With DFT (PBEsol), we obtain for LiTlI2 (Cmcm) (remark: without LO-TO splitting) a highest zone-center phonon of 316 cm-1.